First-principles data

Crystal, Symmetry, Case, Method, Remark, Result
beta-gallium oxide, C2/m, "Ca on the Ga site, octahedral Ga site, -1 charge state, free-carrier scattering neglected, defect concentration 1×10²⁰ cm⁻³", PBEsol (partly with r2SCAN force constants) + T-matrix and Boltzmann transport, the same calculation in r2SCAN missed its lab check on dopants that give free carriers, average defect scattering rate of 1.5 THz phonons from mass contrast alone 0.084 ns⁻¹; average defect scattering rate of 2 THz phonons from mass contrast alone 0.31 ns⁻¹; average defect scattering rate of 3 THz phonons from mass contrast alone 1.2 ns⁻¹; average defect scattering rate of 4 THz phonons from mass contrast alone 8.8 ns⁻¹; average defect scattering rate of 6 THz phonons from mass contrast alone 19 ns⁻¹
gas-phase reaction P(NMe2) → P + NMe2, -, -, a collision-limit estimate on PBE0-D3(BJ), not checked against measurements, log10 of an upper bound on the high-pressure rate constant in s⁻¹ at 200 °C -13.2; log10 of an upper bound on the high-pressure rate constant in s⁻¹ at 300 °C -7.9; log10 of an upper bound on the high-pressure rate constant in s⁻¹ at 400 °C -4.2
a free-standing (011) film of 8 cation layers cut from polar orthorhombic (Pca21) Hf0.5Zr0.5O2, -, "polar axis c, Hf and Zr in alternate planes, at +3% biaxial strain, with 1 × (OH⁻ added on the positive face and H⁺ added on the negative face) per 40 Å² cell", r2SCAN on r2SCAN+rVV10 geometries, not checked against measurements, "surface energy (mean of both faces, relative to the equally strained crystal and free H2O at 0 K) 1.2 J m-2; energy relative to the bulk monoclinic (P21/c) phase without strain and free H2O at 0 K 479.1 meV per cation; relative energy of the identically strained bulk counterpart (unstrained monoclinic P21/c bulk taken as zero) 106.9 meV per cation"
amorphous In-Ga-Zn oxide (In:Ga:Zn = 3:1:1), -, "H atom (of a hydroxyl; nearest O at 0.970 and 2.98 Å; its O has In at 2.20 Å (which has 6 O), In at 2.24 Å (6 O)) at interstitial H (charge -1; as a hydroxyl; nearest metals In at 2.6 Å, In at 2.6 Å, In at 3.2 Å, Ga at 3.3 Å and Zn at 3.7 Å)", LAK on r2SCAN geometries, "such values missed their lab check, which had only other elements; a learned potential made the glass; metals trap two of the electrons, and in HSE06 such forms are almost never as stable as charge +1", C_Q (e²qQ/h) of ²H 0.296 MHz; quadrupolar asymmetry parameter ηQ 0.07
full-Heusler AlScAu₂, -, structure optimized with r2SCAN, PBEsol + Boltzmann transport with a constant mean free path, not checked against measurements, transverse orbital magnetoresistance ratio averaged over three axes for field times mean free path of 100 T nm 1.3 %; transverse orbital magnetoresistance ratio averaged over three axes for field times mean free path of 1000 T nm 41 %; three-axis-averaged longitudinal orbital magnetoresistance at Bλ = 100 T·nm 0.83 %; three-axis-averaged longitudinal orbital magnetoresistance at Bλ = 1000 T·nm 11 %
α-cristobalite SiO2(101) with 4.9 single silanols per nm², -, "ordered monolayer of the silanetriol C11H27NO3Si (O-H* + R-Si(OH)3 → O-Si(OH)2R* + H2O, R = 11-aminoundecyl), 4.9 molecules per nm², 2 per cell", rev-vdW-DF2, not checked against measurements; the silanes aren't cross-linked, "per-molecule reaction energy ΔEr (from the uncoated surface and gaseous reactant, ΔEr < 0 favorable) -1.56 eV; monolayer formation energy per unit area from the uncoated surface and the gas (negative if favourable) -7.7 eV/nm²"
gaseous Mg(vinyl)2, -, name: divinylmagnesium, ωB97X-D3(BJ), -, zero-point vibrational energy 2.238 eV
aqueous reaction H2O2 + H16Si10 (SMILES [SiH2]1[SiH]2[SiH2][SiH]3[SiH2][SiH]1[SiH2][SiH]([SiH2]2)[SiH2]3) → H2O + H16OSi10 (SMILES O[SiH]1[SiH]2[SiH2][SiH]3[SiH2][SiH]([SiH2]2)[SiH2][SiH]1[SiH2]3), -, "1 M undissociated species in pure water, implicit solvent only", r2SCAN-D4/SMD//B3LYP-D4, checked against only a few measurements, free-energy change ΔG from reactants to products at 25 °C -397.4 kJ/mol
a 6-atom Bi cluster on monolayer MoS2, -, lowest heaped or upright form, r2SCAN+rVV10, -, shortest Bi-Bi bond length in the cluster 3.01 Å; shortest distance to a surface S atom 3.60 Å; overall charge state of the cluster from Bader charge analysis 0.29 e; net Hirshfeld spin moment of the cluster 0.0 μB; adhesion energy relative to the free cluster frozen in its supported geometry (positive = bound) 1.06 eV
Be₂Zr, P6/mmm, structure optimized with r2SCAN, LAK, the lattice has imaginary phonons at 295 K in one or more functionals, "ρ₀λ product along a (constant mean free path approximation) 11.8 ×10⁻¹⁶ Ω m²; product of bulk resistivity and electron mean free path for current along c, with constant mean free path 7.00 ×10⁻¹⁶ Ω m²; resistivity-mean free path product ρλ in the constant-λ approximation (from the orientationally averaged conductivity) 9.61 ×10⁻¹⁶ Ω m²"
"O vacancy with 2 H added, near the interface between amorphous SiO₂ and the amorphous InGaZnO₄ beneath it (model 2)", -, distance from interface 1 into the amorphous InGaZnO₄: 0.5 Å, r2SCAN meta-GGA, one site in one model; includes a wider rearrangement of the stack; not checked against measurements, "total binding energy with respect to 2 isolated H atoms (positive = stable), with the charge state held at 0 5.74 eV"
surface reaction HCl* + O* → OH* + Cl* on the W(110) surface, -, -, RPBE//rev-vdW-DF2, "no saddle, as the path falls straight to the products; the top lies below the separated reactants or products", E_max(proposed path) − ΣE(separately adsorbed reactants) -0.07 eV